NbRuO₄ [#65], under 5 GPa pressure by PET-OMat-S (machine-learned potential) => volume per atom 11.3 Å^3/atom